Computed values

film of RbDyS₂(101̄4) [R3̄m] on CaPtF₆(011̄2) [R3̄] by r2SCAN+rVV10 -> interface separation energy 0.79 J/m², minimum atom–atom distance between film and substrate 2.24 Å, interface dipole (ID) -1.07 eV
P-62m Pd2Si(10-10) on C2/m CoGe(110) by r2SCAN+rVV10 -> interface separation energy 3.21 J/m², minimum atom–atom distance between film and substrate 2.26 Å, work function difference (film minus the substrate) -0.07 eV